First-principles data

Zn4Ti5Zr [P4/mmm, no. 123] / r²SCAN / interband ε2 (3 eV): 11 / interband ε2 (5 eV): 5.3
Al3ZnMg [P21/m, no. 11] / r²SCAN (remark: metallic, and in good metals electrons carry most of the heat) / bulk over shear modulus: 3.52 / longitudinal sound speed: 5.35 km/s / transverse sound speed: 2.43 km/s / mean sound speed: 2.74 km/s / Debye temperature: 314 K / minimum lattice thermal conductivity: 0.84 W/(m K)